Simulation summary

Crystal, Space group, System, Theory, Remark, Result
HCOOH* → CHOH* + O* on Ru(0001) at a precoverage of 1.3 COD per nm², -, "1.59 nm² cell, cod: 1,5-cyclooctadiene", RPBE//rev-vdW-DF2, any barrier to entering the layer is left out, E_TS − E(gas-phase reactant) 0.83 eV
polar orthorhombic Pca21 phase of ZrO₂ codoped with nitrogen on 1.56% and chlorine on 1.56% of the anion sites, -, "Zr₃₂O₆₂NCl supercell, cell shape and volume relaxed to zero stress", r²SCAN+rVV10, -, Zr effective coordination number 6.7; average first-shell bond length of Zr 2.150 Å; O effective coordination number 3.4; average first-shell bond length of O 2.149 Å; N effective coordination number 3.8; average first-shell bond length of N 2.108 Å
"Tl-substituted 3C-SiC (F-43m, 1.56% of the C sublattice, dopant concentration 7.6×10²⁰ cm⁻³)", -, "neutral dopants on a regular lattice, r2SCAN cell of the dopant-free crystal, SOC off", TASK on r²SCAN geometries, not checked against measurements, "calculated mean energy of the lowest majority-channel dopant-induced gap band relative to the valence-band maximum 1.33 eV; calculated bottom of the lowest-lying majority-spin impurity band within the bandgap, relative to the VBM 1.18 eV; calculated upper edge of the lowest majority-spin in-gap impurity band above the VBM 1.84 eV; filling fraction of the lowest in-gap impurity band in the majority spin channel 100 %; Tl-projected weight of the lowest spin-majority gap impurity band 32 %; thallium-neighbour weight of the lowest majority-spin impurity band in the gap 25 %"
gas-phase reaction Ru(C2H5)Cp(CO)2 + Si(CH3)(OSiH3)3 → Ru(CH3)Cp(CO)2 + Si(OSiH3)3(CH2CH3), -, second reactant: a molecular model of a methyl; surface modeled: a low-k organosilicate, transition-state theory with Eckart tunneling on PBE0-D3(BJ)//ωB97X-D3(BJ), "not checked against measurements; part of the path wasn't followed, so the barrier may be higher; another path may be far faster", log₁₀[k_∞(100 °C)/(cm³ molec⁻¹ s⁻¹)] -55.9; log₁₀[k_∞(200 °C)/(cm³ molec⁻¹ s⁻¹)] -47.8; log₁₀[k_∞(300 °C)/(cm³ molec⁻¹ s⁻¹)] -42.4; log₁₀[k_∞(400 °C)/(cm³ molec⁻¹ s⁻¹)] -38.7
complex of one nitrogen vacancy and 2 fluorine atoms near the interface of SiO₂ on the polar surfaces of GaN, -, "d = 1.3 Å into GaN, interface 1: Ga-polar GaN(0001)/SiO₂", hybrid DFT (HSE06), one site in one model; a metastable level; this method missed its lab check, (+1/0) charge transition level above the VBM of GaN 3.17 eV; (0/-1) charge transition level above the VBM of GaN 2.42 eV
Hf-site Al near the a-HfO₂/a-Al₂O₃ interface, -, "at a depth of 2.2 Å in amorphous HfO₂ from interface 2, 6-fold coordinated by O", TASK, one site in one model; a metastable level in HSE06; involves a charge at which the stack's own anions bond to each other; not converged with the cell's size; the same calculation in HSE06 missed its lab check, (+1/0) charge transition level above the a-HfO₂ VBM 0.38 eV
beta-Ga2O3, C2/m, "F on O's site next to Li on Ga's site, charge +2, spin 3/2, on the Ga site with 4 O at a mean 1.84 Å and the O site with 4 Ga at a mean 2.01 Å, about Cs symmetry, nucleus: Ga with 6 O at 1.93 to 2.06 Å, 4.4 Å from the atom with the most spin, mean of 2 alike", r²SCAN on HSE06 geometries, the ground state is unsure, N↑ − N↓ in the atom's Voronoi cell -0.007 electrons
amorphous Si3N4 with 4.3 NH2 and 4.3 NH per nm², -, "band of the symmetric N-H stretch of hydrogen-bonded NH2 bonded to Si (one mode per cell) at the reacting site after the step N-H* + Hf(NMe2)4 → N-Hf(NMe2)3* + HNMe2, 1.2 nm² cell", DFT-PBEsol, "not checked against measurements; one small patch, and a learned potential made the glass; the product may have lower forms", IR intensity per cell from the dynamic dipole normal to the surface 0.9 km/mol
a-InGaO (In:Ga = 1:1), -, "O atom (bonded to 2 In and 2 Ga at 1.85 to 2.31 Å), defect-free, melt-quenched sample 8", LAK on r²SCAN geometries, such values missed their lab check; a learned potential made the glass, oxygen-17 quadrupolar coupling C_Q -1.63 MHz
interstitial H atom in amorphous InGaSnZnO of composition In:Ga:Sn:Zn = 2:1:1:2, -, "E_F at CBM, ½H₂ as reference state, 145-atom structure no. 5", DD-PBE0, a learned potential made the glass; not checked against measurements, "ΔE_f of the most stable configuration among the sites, q = +1 -1.05 eV; formation energy at the most stable site in charge state -1 (hydride only at charge -1) 0.53 eV; lowest formation energy over all sites for a hydroxyl next to two trapped electrons at charge -1 -0.56 eV"
shorted MIM structure with VN(001) plates and a (001)-oriented P4mm KNbO₃ insulator, -, "16 cation planes thick, ending in NbO2 below and KO above, rock-salt VN strained to fit the film, started as one domain, polarized away from the top interface, planes counted from the interface that the polarization points away from", r²SCAN+rVV10, not checked against measurements, average cation Bader charge in cation layer 13 0.83 e; average cation Bader charge in cation layer 14 2.82 e; average cation Bader charge in cation layer 15 0.83 e; average cation Bader charge in cation layer 16 2.44 e
protolytic elimination of CH₄ from Ga(CH₃)F₂ + HF to form GaF₃ in the gas phase, -, -, PW6B95-D3(BJ)//ωB97X-D3(BJ), the same calculation in ωB97M-V missed its lab check on activation energies, singlet TS enthalpy relative to isolated reactants (T = 298 K) 49.5 kJ mol⁻¹
wurtzite GaN, P63mc, "Mn on Ga's site next to Sc on Ga's site, charge +1, spin 3/2, about Cs symmetry, nucleus: N with 1 Mn at 1.96 Å and 3 Ga at 1.97 to 1.98 Å, 1.96 Å from the atom with the most spin", hybrid DFT (HSE06), -, atomic p spin population ρ_p (PAW sphere) 0.036 electrons
an extra Cr atom in amorphous Si3N4, -, "charge +3, Fermi level at mid-gap, mean over cells' lowest sites", r²SCAN+rVV10 on r²SCAN geometries, not checked against measurements; a learned potential made the glass; the guest binds to a flaw of the glass in some cells; the glass settled further in some cells, dissolution energy relative to bulk Cr 2.25 eV; incorporation energy relative to an isolated Cr atom -1.50 eV
a-InGaO (In:Ga = 1:2), -, "O atom (bonded to 1 In and 2 Ga at 1.84 to 2.11 Å) (the lower in coupling of 2 such), defect-free, melt-quenched sample 7", LAK on r²SCAN geometries, such values missed their lab check; a learned potential made the glass, oxygen-17 quadrupolar coupling C_Q 3.79 MHz
bare (110)-oriented tungsten surface, -, "C atom (bonded to 2 H and C, and to 3 W of the surface) of intact adsorbed C2H4, surface coverage 0.88 nm⁻²", r²SCAN+rVV10, -, length of the shortest carbon–hydrogen bond 1.10 Å; longest C–H bond length 1.16 Å; bond distance R(C–C) 1.51 Å; shortest C–W bond length to the surface 2.34 Å; largest C(adsorbate)–W(surface) bond distance 2.45 Å; vertical position with respect to the top non-H surface atom prior to adsorption 1.7 Å
amorphous phase of GeSe, -, "reaction Ge-Ge + CH3OH → Ge-OCH3 + H-Ge of one molecule with one Ge-Ge bond, scission of a representative 2.72 Å Ge–Ge bond, attacked end attached to 2 Se and 1 Ge, leaving end to 2 Se and 2 Ge at 114°, 115° and 127° relative to the scissile bond", PBE0-D3(BJ) on r²SCAN+rVV10 geometries, "barely checked against measurements; a learned potential made the glass; probably about 0.2 eV too low, to judge by coupled cluster on molecules; includes a lasting rearrangement of the glass", transition-state energy relative to the gas-phase molecule and pristine glass 2.09 eV
MoO₂Cl₂ on an otherwise clean Cu(110) surface, -, "coverage 0.93 per nm², reacted: split into MoO2Cl (on Cu) and Cl (on Cu), 1 Mo-Cl bond opened", vdW-DF2, the same calculation in r2SCAN+rVV10 missed its lab check; other products may be lower, "adsorption energy with surface reaction, referenced to the gas-phase molecule (exothermic negative) -1.45 eV"
the gas-phase dissociative ionization e⁻ + BMe2(NC4H8) → BMe(NC4H8)⁺ + CH3 + 2 e⁻, -, ligand: pyrrolidino, r²SCAN-D4//ωB97X-D3(BJ), not checked against measurements, thermochemical threshold E_th(0 K) 9.64 eV
polar orthorhombic (Pca21) ZrO₂ with Sc on 6.25% of the cation sites and Mo on 3.12% of the cation sites, -, "zero stress, single Zr₂₉Sc₂MoO₆₄ SQS, homogeneous polarization switching via the tetragonal phase", DFT (LDA), the same calculation in r2SCAN+rVV10 missed its lab check; real films switch at far lower fields, "intrinsic coercive field for forward switching, from the steepest slope of the energy path 9.6 MV/cm; E_c (intrinsic, max. path slope, backward) 10.2 MV/cm"
cubic nickel silicide (Ni₃Si), "Pm-3m, cubic", "silver diffusion via vacancies, Ni-site species + V_Ni pair, chemical-potential range cut off by elemental precipitation or spontaneous vacancies, stability against other compounds not imposed", PBEsol on r²SCAN geometries, the same calculation in r2SCAN missed its lab check; an upper bound; diffusion in real samples may be far faster, diffusion activation energy at the equilibrium vacancy concentration under Ni-rich conditions 2.62 eV; diffusion activation energy at the equilibrium vacancy concentration under Si-rich conditions 1.92 eV
a-InGaO (In:Ga = 1:5), -, "O atom (bonded to 1 In and 2 Ga; 3.35 Å from the defect) at an O vacancy (charge +2; the missing O was bonded to 3 Ga; nearest metals Ga at 1.6 Å, Ga at 2.0 Å, Ga at 2.1 Å, In at 2.9 Å and Ga at 3.6 Å)", DFT (r2SCAN), "not checked against measurements; a learned potential made the glass; without the cell's charged background, about 0.2 eV higher per unit of positive charge; with the core hole its sign may differ", "O 1s binding energy shift in the initial-state approximation, relative to the O mean in the pristine film -0.57 eV; initial-state chemical shift of the O 1s XPS binding energy from the same atom's defect-free value -0.30 eV"
Ag_1 on clean NiAl(110), -, -, r²SCAN+rVV10, this method missed its lab check on metal adatoms, adatom binding energy relative to the free atom (negative = bound) -2.846 eV
zinc-blende SiGe, -, "boron–antimony defect pair (B_Ge–Sb_Si), an ordered alloy, charge 0, atom: Ge with 3 Si at 2.39 to 2.40 Å and 1 Sb at 2.64 Å, 2.6 Å from the defect", PBEsol ΔSCF on r²SCAN geometries, such values missed their lab check; one k-point can split like atoms by about 0.3 eV, "E_B(Ge 2p) − E_B(Ge 2p, perfect crystal) 0.20 eV"
amorphous In-Ga-Zn oxide (In:Ga:Zn = 4:1:1), -, "random atom, defect-free", LAK ΔSCF on r²SCAN geometries, not checked against measurements; a learned potential made the glass, "Zn 2p core-level shift (CLS) averaged over 14 sites and referenced to the mean Zn binding energy in the defect-free film -0.08 eV; minimum ΔE_B(Zn 2p) over 14 sites, referenced to the mean for Zn in the defect-free film -0.35 eV; Zn 2p binding energy minus its mean over Zn atoms in the defect-free film, highest of 14 sites 0.29 eV; 1-standard-deviation spread of the Zn 2p XPS chemical shift over 14 sites 0.22 eV; average Zn 2p chemical shift for zinc bonded to 4 O (8 sites, relative to the mean zinc binding energy in the defect-free film) -0.01 eV; average Zn 2p chemical shift for zinc bonded to 5 O (6 sites, relative to the mean zinc binding energy in the defect-free film) -0.17 eV"
densified amorphous SiO2, -, "reaction Si-O + H2 → Si-H + H-O of one molecule with one Si-O bond, at one 1.62 Å bond picked as typical, with the attacked Si bonded to 4 O, and the leaving O to 2 Si at an angle of 137° to the bond", r²SCAN on r²SCAN+rVV10 geometries, the same calculation in r2SCAN+rVV10 missed its lab check on reaction energies; the glass is a bond-switching model, product-state energy with the free molecule plus empty glass as the zero of energy (negative = more stable) 2.17 eV
the aqueous equilibrium [Fe(C6H5O2)(H2O)4]⁺ ⇌ [Fe(C6H4O2)(H2O)4] + H⁺, -, "ligand, in any protonation state: catecholate", LC-ωPBE-D3(BJ)/SMD//B3LYP-D4 with no outer waters and a literature proton hydration energy, the same calculation in ωB97M-V/SMD missed its lab check; the method's mean absolute error on like measurements is 4.1 log units, "dissociation constant (pKa, 25 °C) 10.0"
the reaction 5 MoOCl4(g) + 4 Si2Cl6(g) + 17 H2(g) → Mo5Si3(s) + 5 SiCl4(g) + 24 HCl(g) + 5 H2O(g), -, -, optB88-vdW//rev-vdW-DF2, "this method missed its lab check, putting depositions too far uphill", "ΔE_el for the reaction 6.14 eV; thermodynamic driving force as ΔG of reaction at 200 °C, each gas at 1 bar 1.06 eV; thermodynamic driving force as ΔG of reaction at 300 °C, each gas at 1 bar -0.15 eV; thermodynamic driving force as ΔG of reaction at 400 °C, each gas at 1 bar -1.32 eV"
3C-SiC, F-43m, "B on C's site next to N on C's site, 3C polytype, charge +1, spin 1/2, about Cs symmetry, nucleus: C with 4 Si at 1.89 to 1.90 Å, 3.07 Å from the atom with the most spin, mean of 2 alike", DD-PBE0 on HSE06 geometries, -, A_iso(¹³C) 15.2 MHz; ¹³C anisotropic hyperfine parameter b (A∥ = a + 2b) 8.77 MHz; N↑ − N↓ in the atom's Voronoi cell 0.081 electrons
bare Al(111) facet, -, "reaction MoO2Cl2 → MoOCl2* + O* (dissociative adsorption), 1.10 nm² supercell", RPBE//r²SCAN+rVV10, r2SCAN+rVV10 missed its lab check on barriers; a barrierless path may exist; a higher saddle may lie on the way; a lower path may exist; other bonds change too; the saddle covers only a later part of the step; the saddle covers only part of the step, activation energy of the reverse reaction 1.11 eV
a-HfO₂ (6.7 F/nm²), -, "F atom (bonded to Xe) of intact adsorbed XeF2, surface coverage 0.84 nm⁻²", r²SCAN ΔSCF on r²SCAN+rVV10 geometries, "not checked against measurements; one small patch, and a learned potential made the glass; the surface is metastable, as it has a lower form; at best metastable, as a reacted form is lower", "F 1s CLS in the initial-state approximation, relative to F bonded to Xe in isolated XeF₂ molecules 1.77 eV"
"a 6-atom In cluster on bare Si(100), with buckled dimers (p(2×2))", -, unreacted with the surface, r²SCAN+rVV10, this method missed its lab check; the flat form isn't level, E_upright/heaped − E_flat 1.25 eV